## film of antifluorite Be2C (111) on cubic InP (111)B
r2SCAN+rVV10 results
interface separation energy: 0.841 J m-2
shortest nearest-neighbour distance across the interface: 1.92 Å
interfacial dipole energy: -1.72 eV

## Fm-3m Cu(110) on P63/mmc MnTe(10-12)
r2SCAN+rVV10 results
remark: this method failed a lab check: work of separation
interface separation energy: 1.52 J m-2

## bilayer CrSiSe3
r2SCAN+rVV10 results
remark: this method failed a lab check: work of separation
separation work: 0.286 J m-2

## film of orthorhombic Ag3PS4 (010) on cubic BaF2 (111)
r2SCAN+rVV10 results
interface separation energy: 0.294 J m-2
shortest nearest-neighbour distance across the interface: 2.42 Å
interfacial dipole energy: 0.565 eV

## film of cubic ZnAl2O4 (110) on cubic ZnGa2O4 (110)
r2SCAN+rVV10 results
interface separation energy: 4.21 J m-2
shortest nearest-neighbour distance across the interface: 1.92 Å
interfacial dipole energy: 0.113 eV

## film of hcp Tl (10-11) on monoclinic ZrO2 (11-1)
r2SCAN+rVV10 results
remark: this method failed a lab check: work of separation
interface separation energy: 0.532 J m-2

## film of β-WP2 (111) on cubic AuZn (111)
r2SCAN+rVV10 results
interface separation energy: 1.93 J m-2
shortest nearest-neighbour distance across the interface: 2.37 Å
CPD: 0.213 eV

## film of bcc Ta (110) on trigonal Si3N4 (10-10)
r2SCAN+rVV10 results
remark: this method failed a lab check: work of separation
interface separation energy: 4.25 J m-2